- α-cristobalite SiO2(101) at a hydroxyl coverage of 4.9 nm⁻² (one OH per silanol Si), reaction La-O-H* + InMe3 → La-O-InMe2* + CH4 (next cycle's ligand exchange; following O-H* + LaCp3 → O-La(C5H5)2* + CpH and then O-La(C5H5)2* + H2O → O-La(C5H5)(OH)* + CpH and then O-La(C5H5)(OH)* + H2O → O-La(OH)2* + CpH; the grafted La is bonded to two O and two OH of the surface), A_cell = 1.63 nm²: r2SCAN+rVV10 (remark: this method missed its lab check on barriers; a higher saddle may lie on the way; the reference surface relaxed to a lower form; the starting fragment isn't quite the equation's) transition-state energy above the adsorbed reactants 0.93 eV, transition-state energy relative to the separated reactants -0.30 eV, E(TS) − E(adsorbed products) 1.63 eV